Simulation summary

Task: estimate the LAK + a wind-force scattering model result for the jump of one host Si atom into a neighboring Si vacancy in PtSi [Pnma] (3.41 Å jump with fractional vector -0.5, 0, 0.33) (remark: the same calculation in r2SCAN missed its lab check; the crystal distorts easily, so it may depend on the cell; its sign is often wrong in transition metals).
Answer: electron-wind coefficient K = Z*<sub>wind</sub> ρ for current along the jump (negative for a push along the electron flow) -48 μΩ·cm

Task: estimate the r2SCAN + a wind-force scattering model result for the migration of a substitutional Hf impurity atom into a neighboring V_Al in aluminium [Fm-3m] (2.83 Å hop along (0, 0.5, 0.5) in fractional coordinates) (remark: this method missed its lab check).
Answer: electron-wind coefficient K = Z*<sub>wind</sub> ρ for current along the jump (negative for a push along the electron flow) -642 μΩ·cm

Task: estimate the r2SCAN + a wind-force scattering model result for the vacancy-mediated jump of one V solute atom into an adjacent vacant Ru site in elemental ruthenium [P6<sub>3</sub>/mmc] (2.64 Å hop along (0.33, 0.67, 0.5) in fractional coordinates) (remark: this method missed its lab check; its sign is often wrong in transition metals).
Answer: electron-wind coefficient K = Z*<sub>wind</sub> ρ for current along the jump (negative for a push along the electron flow) 122 μΩ·cm, electromigration wind coefficient K, ρ × Z*<sub>wind</sub>, with j ∥ c (negative = force in the direction of electron flow) 113 μΩ·cm and electromigration wind-force coefficient K, Z*<sub>wind</sub>·ρ, current ⊥ c (negative when the force is along the electron flow) 139 μΩ·cm

Task: estimate the PBEsol + a wind-force scattering model result for the migration of a substitutional Ti impurity atom into a neighboring V_Cu in copper [Fm-3m] (2.53 Å hop along (0, 0.5, 0.5) in fractional coordinates) (remark: the same calculation in r2SCAN missed its lab check).
Answer: electron-wind coefficient K = Z*<sub>wind</sub> ρ for current along the jump (negative for a push along the electron flow) -328 μΩ·cm

Task: estimate the PBEsol + a wind-force scattering model result for a single Mo self-diffusion hop by the vacancy mechanism in Mo<sub>3</sub>Al [Pm-3n] (3.03 Å hop along (-0.25, 0.5, -0.25) in fractional coordinates) (remark: the same calculation in r2SCAN missed its lab check; its sign is often wrong in transition metals).
Answer: electron-wind coefficient K = Z*<sub>wind</sub> ρ for current along the jump (negative for a push along the electron flow) -231 μΩ·cm

Task: estimate the PBEsol + a wind-force scattering model result for a single Al self-diffusion hop by the vacancy mechanism in AuAl [P2<sub>1</sub>/m] (migration between crystallographically equivalent 2e Al sites (shortest contact 2.61 Å, to Au), jump length 2.99 Å, jump vector [0.16, -0.5, 0.36] in units of the cell vectors, β = 92° setting) (remark: the same calculation in r2SCAN missed its lab check).
Answer: electron-wind coefficient K = Z*<sub>wind</sub> ρ for current along the jump (negative for a push along the electron flow) -57 μΩ·cm

Task: estimate the LAK + a wind-force scattering model result for a single Rh self-diffusion hop by the vacancy mechanism in Rh<sub>2</sub>Si [Pnma] (migration path of length 2.8 Å and fractional vector [-0.37, 0, 0.27], initial site Rh 4c with closest neighbor Si at 2.47 Å, final site Rh 4c with closest neighbor Si at 2.39 Å) (remark: the same calculation in r2SCAN missed its lab check; its sign is often wrong in transition metals).
Answer: electron-wind coefficient K = Z*<sub>wind</sub> ρ for current along the jump (negative for a push along the electron flow) -133 μΩ·cm

Q: What does RPBE + a wind-force scattering model give for the migration of a substitutional Hf impurity atom into a neighboring V_Ir in iridium [Fm-3m] (2.72 Å hop along (0, 0.5, 0.5) in fractional coordinates) (remark: the same calculation in r2SCAN missed its lab check; its sign is often wrong in transition metals)?
A: The electron-wind coefficient K = Z*<sub>wind</sub> ρ for current along the jump (negative for a push along the electron flow) is 82 μΩ·cm.

Task: estimate the PBEsol + a wind-force scattering model result for a single Al self-diffusion hop by the vacancy mechanism in vanadium trialuminide [I4/mmm] (initial site Al 2b, final site Al 4d, hop distance 2.78 Å, jump vector [-0.5, 0, -0.25] in crystal coordinates, Strukturbericht D0_22) (remark: the same calculation in r2SCAN missed its lab check; the scattering model may not suit this case; may be far off, as the crystal has few carriers; the calculated sign isn't robust; its sign is often wrong in transition metals).
Answer: electron-wind coefficient K = Z*<sub>wind</sub> ρ for current along the jump (negative for a push along the electron flow) -20 μΩ·cm

Task: estimate the LAK + a wind-force scattering model result for a single Mo self-diffusion hop by the vacancy mechanism in trimolybdenum silicide [Pm-3n] (2.44 Å hop along (0, 0, 0.5) in fractional coordinates) (remark: the same calculation in r2SCAN missed its lab check; the calculated sign isn't robust; its sign is often wrong in transition metals).
Answer: electron-wind coefficient K = Z*<sub>wind</sub> ρ for current along the jump (negative for a push along the electron flow) 11 μΩ·cm

Task: estimate the RPBE + a wind-force scattering model result for a single Os self-diffusion hop by the vacancy mechanism in osmium monosilicide [Pm-3m] (2.94 Å hop along (1, 0, 0) in fractional coordinates) (remark: the same calculation in r2SCAN missed its lab check; the scattering model may not suit this case; its sign is often wrong in transition metals).
Answer: electron-wind coefficient K = Z*<sub>wind</sub> ρ for current along the jump (negative for a push along the electron flow) -595 μΩ·cm

Task: estimate the LAK + a wind-force scattering model result for a single Al self-diffusion hop by the vacancy mechanism in CuAl [C2/m] (Al(2d) → Al(4i), d = 2.87 Å, Δr = (0.16, -0.5, -0.04) in fractional coordinates, final site with shortest bond to Cu of 2.43 Å, monoclinic angle β = 125°) (remark: the same calculation in r2SCAN missed its lab check).
Answer: electron-wind coefficient K = Z*<sub>wind</sub> ρ for current along the jump (negative for a push along the electron flow) -90 μΩ·cm